According to r2SCAN, the NiCoMnMg3(110) surface (F-43m) has a work function Φ of 3.33 eV. At the r2SCAN level, the Pd4Ni3(103) surface (I4/mmm) shows a work function Φ of 4.56 eV. According to r2SCAN, the (100) surface of MoMn (Cmme) has a work function Φ of 3.90 eV. According to r2SCAN, the Mo2TiSi(211) surface (P4_2/mmc) has a work function Φ of 3.89 eV.